Simulation summary

formula & symmetry & method & result \\
\hline
NbSiS4 & P-3m1 & r2SCAN meta-GGA & ρ_calc 3.49 g/cm3; decomposition energy (negative if stable) 94 meV atom⁻¹; cohesive energy of the solid 4.71 eV per atom; Fermi-level density of states 0.28 per eV per atom \\
GaGe3Si6 & #119 & DFT (PBEsol) & ρ_calc 3.59 g/cm3; Fermi-level density of states 0.12 per eV per atom \\